Calculated properties

cubic In₄PN₃ (P4̄3m) was studied in PET-OMat-S (machine-learned potential), where its energy relative to the composition-weighted average of InP and InN in their F4̄3m forms equals 113.9 meV per atom.